Calculated properties

amorphous Ga2O3, Ga atom (bonded to 5 O at 1.87 to 1.99 Å), defect-free, quenched sample 5
functional: LAK on r²SCAN geometries
remark: such values missed their lab check; a learned potential made the glass
⁷¹Ga C_Q: -7.8 MHz

α-cristobalite SiO2(101) with 4.9 single silanols per nm², gain peak (mostly the symmetric C-H stretch of CH3 bonded to N) in the infrared difference spectrum (after less before, reacting groups only, field normal to the surface, 20 cm-1 line width) of the step Ge-O-H* + Hf(NMe2)4 → Ge-O-Hf(NMe2)3* + HNMe2 (earlier: GeCl4 binds at O-H and loses Cl as HCl, then H2O replaces the grafted group's Cl with OH, releasing HCl (three times)), 1.6 nm² cell
functional: r²SCAN+rVV10
remark: not checked against measurements; the product may have lower forms
ΔIIR gained per cell (equal-height single line): 150 km/mol

zinc-blende GaP (space group F-43m), Cl on P's site, neutral, Cl relaxed off the site, 1e20 defects/cm³, 300 K, relaxation-time approximation
functional: PBEsol (partly with r²SCAN force constants) + T-matrix and Boltzmann transport
remark: the same calculation in r2SCAN missed its lab check; rough, as an atom is too loosely held to be harmonic
frequency below which phonons carry 50% of the heat: 1.1 THz
MFP at the 50% point of the phonon thermal conductivity accumulation function: 440 nm

C-type Y2O3, pair made of an O vacancy defect and a Zr substitutional on Y (v_O–Zr_Y), charge 0, spin 1/2, on the Y site with 6 O at a mean 2.28 Å, about C1 symmetry, nucleus: Y with 5 O at 2.22 to 2.35 Å, 3.76 Å from the atom with the most spin
functional: PBEsol on HSE06 geometries
net spin within the atom's Voronoi cell: 0.039 electrons

ZrHfO4 (space group Pc), pair made of an O vacancy defect and a Si substitutional on Hf (v_O–Si_Hf), polar orthorhombic phase, Hf and Zr in alternate (001) planes, charge -1, spin 1/2, on the O site with 2 Hf and 1 Zr at a mean 2.11 Å, about C1 symmetry, nucleus: Si with 2 O at 1.72 to 1.73 Å, part of the defect and with the most spin
functional: HSE06
remark: the isotropic part lacks core polarization
smallest-magnitude principal value of the ²⁹Si hyperfine tensor: -543 MHz
²⁹Si principal hyperfine coupling constant (intermediate in magnitude): -551 MHz
silicon-29 hyperfine interaction along the principal axis of strongest coupling: -718 MHz

Si2H6(ads) → SiH3SiH2(ads) + H(ads) on Me-amd-precovered (2.4 nm⁻²) Ru(10-15), 1.69 nm² cell, Me-amd: N,N'-dimethylacetamidinate
functional: r²SCAN+rVV10//rev-vdW-DF2
remark: not checked against measurements; an adsorbate has partly split; an adsorbed state may be short-lived; it may split as it lands
reaction energy with each species adsorbed separately: -0.57 eV

indium zinc oxide (amorphous, 5 In per 1 Zn), O atom (bonded to 2 In and 2 Zn; 1.72 Å from the defect) at an O vacancy (charge +2; the missing O was bonded to 3 In and 1 Zn; nearest metals Zn at 1.3 Å, In at 2.3 Å, In at 2.4 Å, In at 2.9 Å and Zn at 3.2 Å)
functional: r2SCAN
remark: not checked against measurements; a learned potential made the glass; includes a lasting rearrangement of the glass; without the cell's charged background, about 0.2 eV higher per unit of positive charge; with the core hole its sign may differ
O 1s binding energy shift without final-state effects, relative to the O average in the defect-free film: 0.42 eV
O 1s binding energy shift without final-state effects, relative to the same atom in the absence of the defect: 0.13 eV

rutile GeO2, Mn substitutional on Ge (Mn_Ge), charge -1, spin 2, about D2h symmetry, nucleus: Ge with 6 O at 1.85 to 1.93 Å, 2.86 Å from the atom with the most spin, mean of 2 alike
functional: PBEsol on HSE06 geometries
germanium-73 quadrupole coupling constant (QCC): -19.5 MHz
net spin within the atom's Voronoi cell: 0.007 electrons

gaseous SiF3(NiPr2), name: (diisopropylamino)trifluorosilane
functional: G0W0@ωB97X-D3(BJ)//ωB97X-D3(BJ)
ionisation energy of occupied level 1, counted from the highest, degenerate levels grouped: 9.3 eV
ionisation energy of occupied level 2, counted from the highest, degenerate levels grouped: 12.0 eV
ionisation energy of occupied level 3, counted from the highest, degenerate levels grouped: 12.4 eV
ionisation energy of occupied level 4, counted from the highest, degenerate levels grouped: 13.2 eV
ionisation energy of occupied level 5, counted from the highest, degenerate levels grouped: 13.8 eV
ionisation energy of occupied level 6, counted from the highest, degenerate levels grouped: 14.0 eV

(0001) surface of β-Si3N4 bearing 6.0 NH2 and 6.0 NH per nm², with 6.0 NH2 per nm² replaced by Cl, one impact of a neutral 25 eV Ar atom, θ = 0° from the surface normal, impact parameter b = 0.08 Å (H, height 0.7 Å) and 0.49 Å (N, depth 0.1 Å), T_slab = 0 K, depth = 0 at the topmost host atom, negative above
functional: r²SCAN molecular dynamics
remark: one trajectory, not a mean
lattice kinetic energy of the slab at time 1.2 fs: 0.00 eV
lattice kinetic energy of the slab at time 7.1 fs: 0.00 eV
lattice kinetic energy of the slab at time 13 fs: 0.00 eV
lattice kinetic energy of the slab at time 19 fs: 0.04 eV
lattice kinetic energy of the slab at time 25.1 fs: 0.49 eV
lattice kinetic energy of the slab at time 32.7 fs: 3.78 eV

Ni at the Σ9 (114)[1-10] symmetric tilt grain boundary in fcc Rh, one solute atom per 1.23 nm²
functional: r2SCAN
remark: this method missed its lab check
solute binding energy at the most stable site relative to a substitutional site in bulk Rh, negative if bound: -0.21 eV

SiI3OCH(CH3)2* → CH3CH(CH3)O* + SiI3* on the Si-terminated C49-TiSi2(021) surface (a < c < b)
functional: r²SCAN+rVV10//rev-vdW-DF2
remark: the same calculation in rev-vdW-DF2 missed its lab check; only an estimate, as no saddle converged; further bonds break past the saddle
activation energy from the adsorbed reactant: 0.26 eV
saddle-point energy with respect to the gaseous reactant: -0.44 eV

CoYSi2 (space group Cmcm)
functional: TASK
remark: not checked against measurements
product of bulk resistivity and electron mean free path for current along a, with constant mean free path: 11.2 ×10⁻¹⁶ Ω m²
(ρ₀λ)_b, constant mean free path: 32.3 ×10⁻¹⁶ Ω m²
ρ₀λ product along c (constant mean free path approximation): 8.66 ×10⁻¹⁶ Ω m²
ρλ averaged over directions at constant λ: 12.7 ×10⁻¹⁶ Ω m²

Si–Si bond cleavage in the silicon cluster model SiH3-SiH3 by OH⁻ in aqueous solution, no further explicit waters, etchant at 1 mol/L, associative path
functional: LC-ωPBE-D3(BJ)/SMD//B3LYP-D4
remark: this method missed its lab check; the change with temperature is unreliable; the vibrations don't confirm a saddle; with so few waters the barrier may be far off
log10 of the Eyring rate constant per bond (s⁻¹) at 80 °C and 1 M etchant: 7.2

Ag_Ir in a-Ir45Ta55, average over sites
functional: PBEsol on r²SCAN geometries
remark: not checked against measurements; a learned potential made the glass; only 2 sites gave a value
substitution energy relative to bulk Ag and bulk Ir: 1.74 eV

(2×1)-reconstructed Ge(100) surface with each dimer atom capped by one H, surface Ge atom (bonded to 3 Ge, and to In of the adsorbate; 0.1 Å above the adsorbate-free surface's top heavy atom) beside the adsorbed product of the step Ge-H* + InMe3 → Ge-InMe2* + CH4, adsorbate coverage of 0.78 per nm²
functional: PBEsol ΔSCF on r²SCAN+rVV10 geometries
remark: its lab check passed, but had no case like this; a 3p hole stands in for the 3d one; the product may have lower forms
Ge 3d5/2 core ionization energy (relative to the vacuum level of the surface with no adsorbate, calibrated using one experimental peak): 33.52 eV
Ge 3d5/2 chemical shift referenced to the substrate's own Ge 3d5/2 line: -0.19 eV

indium gallium oxide (amorphous, 1 In per 5 Ga), In atom (with a share of the trapped electrons; neighbours O at 2.15, 2.16, 2.19 and 2.27 Å; nearest metal Ga at 2.65 Å; 1.77 Å from the defect) at an O vacancy holding one H (charge -1; as H on metal; the missing O was bonded to 1 In and 2 Ga; nearest metals Ga at 1.7 Å, In at 1.8 Å, Ga at 2.2 Å, Ga at 3.2 Å and Ga at 3.3 Å)
functional: LAK ΔSCF on r²SCAN geometries
remark: not checked against measurements; a learned potential made the glass; metals trap two of the electrons, and in HSE06 such forms are almost never as stable as charge +1; without the cell's charged background, about 0.2 eV higher per unit of positive charge
XPS chemical shift ΔEb of the In 3d level relative to its mean in the defect-free film: -0.36 eV

monoclinic ZrO2, pair made of an O vacancy defect and a Nb substitutional on Zr (v_O–Nb_Zr), charge +2, spin 1/2, on the O site with 3 Zr at a mean 2.09 Å, about C1 symmetry, nucleus: Zr with 6 O at 2.04 to 2.24 Å, 3.57 Å from the atom with the most spin
functional: DD-PBE0 on HSE06 geometries
remark: not checked against measurements
CQ(⁹¹Zr): -49.2 MHz

Sb diffusion along the Σ11 (113)[1-10] symmetric tilt grain boundary in fcc Ir
functional: r2SCAN
remark: this method missed its lab check
substitutional Sb energy relative to the most stable Sb site there: 0.00 eV
substitutional antimony–iridium vacancy pair energy relative to the most stable antimony state there: 0.57 eV

reactant complex of the gas-phase abstraction Co(Me-amd)2 + OH → Co(CH3NC(CH3)NCH2)(Me-amd) + H2O, triplet; Me-amd: N,N'-dimethylacetamidinate
functional: PBE0-D3(BJ)//ωB97X-D3(BJ) (ωB97X-V for some structures)
remark: not checked against measurements
relative enthalpy at 298 K (vs. separated reactants): -180.5 kJ mol⁻¹

diamond cubic Si (space group Fd-3m), pair made of Zn at a substitutional site and Pt at a substitutional site (Zn_Si–Pt_Si), charge -1, spin 1/2, about Cs symmetry, nucleus: Si with 3 Si at 2.33 to 2.35 Å and 1 Zn at 2.35 Å, 3.9 Å from the atom with the most spin
functional: DD-PBE0 on HSE06 geometries
remark: sensitive to the k-mesh; rough, as it's sensitive to the k-mesh; the isotropic part lacks core polarization
²⁹Si isotropic hf coupling (Axx + Ayy + Azz)/3: -51.5 MHz
b(²⁹Si) (A∥ = a + 2b): -7.45 MHz

surface reaction SiH2C(CH3)(NCH3)2_ads → SiHC(CH3)(NCH3)2_ads + H_ads on NiSi(010) terminated by both Ni and Si atoms (axis convention b < a < c)
functional: rev-vdW-DF2
remark: this method missed its lab check
activation energy from the adsorbed reactant: 0.46 eV

the reaction CH3CH2I* → CH3CHI* + H* on Mo(110) precovered with 10.7 F per nm², 1.12 nm² cell
functional: rev-vdW-DF2
remark: this method missed its lab check on clean surfaces' barriers; the layer has a lower arrangement that the search missed; the layer rearranges into a higher form than its reference, and a lower one may exist
activation energy from the adsorbed reactant: 1.21 eV

amorphous In2O3, In atom (bonded to 5 O; to 6 O without the defect; 3.84 Å from the defect) at interstitial H (charge +1; as a hydroxyl; nearest metals In at 2.4 Å, In at 2.4 Å, In at 2.5 Å, In at 2.7 Å and In at 3.5 Å)
functional: HSE06 on r²SCAN geometries
remark: such values missed their lab check, which had only other elements; a learned potential made the glass; the structure isn't a minimum in HSE06
C_Q(¹¹⁵In): 171 MHz